Simulation summary

r²SCAN predicts that orthorhombic Sn3AgCa in No. 65 has a first-neighbor distance r(Ag–Sn) of 2.62 Å and a first-neighbor distance r(Ca–Sn) of 3.50 Å.

r²SCAN predicts that LiBe2AsH2 in P21/m has an effective mass of electrons of 0.55 m_e.

r2SCAN+U+rVV10 gives C14H28CoNa2O20 in P-1 a fully spin-polarised energy range at the top of the valence band of 0.04 eV and an energy separation between the spin-up and spin-down conduction band minima of 0.02 eV.

r2SCAN+U predicts that triclinic V3MgO6 in No. 1 has a C45 of -8.4 GPa, a C46 of 8.0 GPa and a C56 of 8.5 GPa.

r²SCAN gives tetragonal Rh2MnW in No. 123 a C_abs/V of a small sphere in water (400–700 nm) of 7.5 μm²/μm³ and a C_abs/V of a small sphere in water (700–1350 nm) of 3.6 μm²/μm³.

r²SCAN predicts that orthorhombic In2Pt3La in No. 62 has an average QTAIM atomic volume of La of 20.0 Å^3, an average QTAIM atomic volume of Pt of 22.5 Å^3 and an average QTAIM atomic volume of In of 16.9 Å^3.

HSE predicts that triclinic Cu2BaSiSe3S in No. 1 has a calculated smallest valence-to-conduction band separation at the same k-point of 2.13 eV and a calculated band gap with SOC of 2.12 eV.

r2SCAN shifted to the HSE06 gap gives tetragonal NpAgK2O6 in No. 139 (remark: Its Ag is formally divalent, but has no moment here. Opposed spins weren't tried, and may lie lower and have a far wider gap, so this state and its values may be false) a calculated E_onset − E_g of 0.07 eV, a direct optical absorption onset E_onset at 10 μm⁻¹ of 2.22 eV, a direct contribution to the absorption coefficient at 589 nm of 0.59 per μm and a limiting efficiency of a 0.5-micrometre-thick solar cell based on the direct absorption spectrum of 19.7 %.

r2SCAN+rVV10 shifted to the HSE06 gap gives SrY2Se4 in Pnma a refractive index at 589 nm for light polarized along a of 2.62, a RI at 589 nm (along b) of 2.69 and a RI at 589 nm (along c) of 2.68.

r2SCAN+U shifted to the HSE06 gap gives LuMnO3 in Pnma a calculated E_onset − E_g of 0.77 eV, a direct optical absorption onset E_onset at 10 μm⁻¹ of 2.95 eV, a direct contribution to the absorption coefficient at 589 nm of 0.028 per μm and a limiting efficiency of a 0.5-micrometre-thick solar cell based on the direct absorption spectrum of 6.5 %.

r2SCAN+U predicts that monoclinic W2TaAlO8 in No. 13 has a size of the spin moment per tungsten atom with spin-orbit interaction included of 0.87 μB.

r2SCAN+rVV10 gives Ba2TeF2 in I4/mmm a rigidity modulus of 22.5 GPa, an elastic modulus of 57.8 GPa, a ν of 0.28, a theoretical density of 5.54 g/cm³, a bulk modulus B of 44.5 GPa and a universal anisotropy index A^U of 0.25.

r2SCAN+U gives triclinic MgCo2P2O8F2 in No. 2 a largest sphere-integrated spin magnetisation of 3.05 μB.

r²SCAN gives rhombohedral BiRh8Y3 in No. 160 an electronic density of states at the Fermi level N(E_F) of 0.49 per eV per atom.

r²SCAN gives monoclinic Ga4Mn3 in No. 12 a C46 of -7.4 GPa.

r²SCAN predicts that orthorhombic ZnNi6B2 in No. 71 has an average QTAIM atomic volume of Ni of 10.3 Å^3, an average QTAIM atomic volume of Zn of 10.1 Å^3 and an average QTAIM atomic volume of B of 6.9 Å^3.

r²SCAN predicts that monoclinic Sn3ZnIr2Ca2 in No. 8 has a first-neighbor distance r(Ir–Zn) of 2.65 Å, a first-neighbor distance r(Ir–Sn) of 2.67 Å and a first-neighbor distance r(Ca–Ir) of 2.94 Å.

r2SCAN+rVV10 gives Ag2BiCl6 in P42/mnm a net magnetization of 0.049 T and a spin polarization at the Fermi level of -61 %.

r²SCAN gives SmRe4Si2 in P42/mnm an interband ε_2 at 0.5 eV of 22, an interband ε_2 at 0.75 eV of 17, an interband ε_2 at 1 eV of 22, an interband ε_2 at 1.25 eV of 20, an interband ε_2 at 1.5 eV of 19 and an interband ε_2 at 2 eV of 20.

r²SCAN gives monoclinic WLa2O6 in No. 14 a rigidity modulus of 34.9 GPa, an elastic modulus of 89.3 GPa, a ν of 0.28, a theoretical density of 6.74 g/cm³, a bulk modulus B of 55.6 GPa and a universal anisotropy index A^U of 1.6.

r²SCAN predicts that Sc4GeBiSe2 in P2/m (remark: metallic, and in good metals electrons carry most of the heat) has a K/G of 1.59, a longitudinal acoustic velocity of 4.93 km/s, a v_t of 2.88 km/s, a Debye sound velocity v_D of 3.20 km/s, a θ_D of 338 K and a minimum lattice contribution to the thermal conductivity of 0.75 W/mK.

HSE gives tetragonal TaIn2Cl6 in No. 139 a calculated smallest valence-to-conduction band separation at the same k-point of 1.38 eV.

r2SCAN+rVV10 shifted to the HSE06 gap predicts that Te6O11Cl2 in Cmcm has a long-wavelength refractive index of 2.22, a clamped-ion dielectric permittivity ε(∞) of 4.93, an index of refraction n for 589 nm light of 2.31, a zero-frequency electronic birefringence Δn(0) of 0.087, a Δn(589 nm) of 0.103 and an Abbe coefficient of 19.

r2SCAN+rVV10 predicts that orthorhombic Ni2TaSb2 in No. 62 has a perceptual lightness L* of 76, an a* coordinate in CIELAB color space of -3, a b* of -1 and a CIELAB chroma C* of 3.